Calculated properties

GFN1-xTB (tight binding) predicts that In2Ga6P6SbAs in P1 has a vL (polycrystal) of 4.993 km/s, a transverse acoustic velocity vT in polycrystalline form of 2.661 km/s and a ΘD (elastic) of 307.5 K.
PET-OMAD-S (machine-learned potential) predicts that SnGe3Si8 in C2 has a vL (polycrystal) of 6.128 km/s, a transverse acoustic velocity vT in polycrystalline form of 3.486 km/s and a ΘD (elastic) of 414.0 K.
GFN1-xTB (tight binding) predicts that zinc blende SiGe in F-43m has a vL (polycrystal) of 5.964 km/s, a transverse acoustic velocity vT in polycrystalline form of 3.291 km/s and a ΘD (elastic) of 383.2 K.
DFT-PBEsol gives Si3CO8 in C2 a vL (polycrystal) of 6.112 km/s, a transverse acoustic velocity vT in polycrystalline form of 4.327 km/s and a ΘD (elastic) of 615.0 K.
GFN1-xTB (tight binding) gives α-tin a vL (polycrystal) of 3.791 km/s, a transverse acoustic velocity vT in polycrystalline form of 1.753 km/s and a ΘD (elastic) of 180.7 K. Experiment gives it a Debye temperature of 210 K (gray, calorimetric, low-temperature limit). Experiment gives Sn (I41/amd) a longitudinal speed of sound of 3.43 km/s and a transverse speed of sound of 1.7 km/s (approximate).
PET-MAD-S 1.6 (machine-learned potential) gives rock salt indium nitride a vL (polycrystal) of 6.220 km/s, a transverse acoustic velocity vT in polycrystalline form of 3.531 km/s and a ΘD (elastic) of 502.4 K. Experimentally, InN (P63mc) has a Debye temperature of 660 K (calorimetric, fit over narrow temperature range, heat capacity Debye fit).
DFT-PBEsol gives zinc blende cadmium sulfide in F-43m a vL (polycrystal) of 4.195 km/s, a transverse acoustic velocity vT in polycrystalline form of 1.897 km/s and a ΘD (elastic) of 218.3 K. Experimentally, CdS (P63mc) has a transverse speed of sound of 1.76 km/s and a Debye temperature of 216 K (calorimetric, low-temperature limit, T = 0; Mn impurity present). Experimentally, CdS (wurtzite, P63mc) has a longitudinal speed of sound of 4.24 km/s.
DFT-PBE gives Zn2Sc3GaO8 in R-3m a vL (polycrystal) of 7.274 km/s, a transverse acoustic velocity vT in polycrystalline form of 3.918 km/s and a ΘD (elastic) of 571.5 K.